DFT results

With transition-state theory on ωB97M-V//r2SCAN+rVV10, we obtain for the reaction GeH3* → GeH* + H2(g) (elimination from an adsorbed fragment; the group's H leaves with one of its own H atoms) at the two atoms of one dimer (Ge-GeH3 and Ge-H) on H-terminated Si(001)-(2×1) except at the reaction site (slab model with a 2.36 nm² lateral cell) (remark: not checked against measurements; a lower path may exist) a decadic logarithm of the kinetic constant for passing over the barrier, k in s⁻¹, at 400 °C of -1.0, a decadic logarithm of the kinetic constant for passing over the barrier, k in s⁻¹, at 600 °C of 2.3, a decadic logarithm of the kinetic constant for passing over the barrier, k in s⁻¹, at 800 °C of 4.4 and a decadic logarithm of the kinetic constant for passing over the barrier, k in s⁻¹, at 1000 °C of 5.8.
With transition-state theory on ωB97M-V//r2SCAN+rVV10, we obtain for the reaction O-Mo(NtBu)2(NMe2)* + H → O-Mo(NtBu)2* + HNMe2 (ligand's removal by a hydrogen atom; following O-H* + Mo(NtBu)2(NMe2)2 → O-Mo(NtBu)2(NMe2)* + HNMe2; the grafted Mo is bonded to one O of the surface) on α-cristobalite SiO2(101) with 4.9 single silanols per nm² (1.63 nm² cell) (remark: not checked against measurements; the surface has already gained unpaired spins) a log10 k (s⁻¹) for barrier crossing from the adsorbed state, 100 °C of 8.8, a log10 k (s⁻¹) for barrier crossing from the adsorbed state, 200 °C of 9.7, a log10 k (s⁻¹) for barrier crossing from the adsorbed state, 300 °C of 10.3 and a log10 k (s⁻¹) for barrier crossing from the adsorbed state, 400 °C of 10.7.
Calculations on the reaction C2H5* → H* + C2H4(g) (β-hydride elimination; the group's β H atom goes to a surface Ga atom that is two bonds from its site) at two neighbouring top atoms (Ga-C2H5 and Ga-H) on GaN(0001) surface with spectator H adatoms away from the reaction site (θ_H = 0.75 ML, cell area 1.05 nm²) with transition-state theory on ωB97M-V//r2SCAN+rVV10 (remark: not checked against measurements; the products lie above the transition state) yield a decadic logarithm of the kinetic constant for passing over the barrier, k in s⁻¹, at 700 °C of 7.3, a decadic logarithm of the kinetic constant for passing over the barrier, k in s⁻¹, at 900 °C of 8.3 and a decadic logarithm of the kinetic constant for passing over the barrier, k in s⁻¹, at 1100 °C of 9.0.
Calculations on the etch step (*Si)GeCl3 + *Si-Cl → *Si-*Si + GeCl4(g), where the two that stay were already bonded before the step (GeCl4 leaving, with a neighbour's Cl; once the site has reacted with 2 Cl2; Ge in place of the reacting Si atom) on (2×1) Si(100) with Cl on every dimer atom, one each (periodic surface cell, 1.18 nm² in area) with transition-state theory on rev-vdW-DF2//r2SCAN+rVV10 (remark: r2SCAN+rVV10 missed its lab check on barriers; includes the strain of a crowded layer) yield a log10(k/s⁻¹) from an intermediate at 25 °C of 10.2, a log10(k/s⁻¹) from an intermediate at 250 °C of 11.3 and a log10(k/s⁻¹) from an intermediate at 600 °C of 11.9.